{"formula": "B3 beryllium selenide", "xc": "TASK", "computed band gap [eV]": 3.96, "measured": "band gap 4.2 eV"}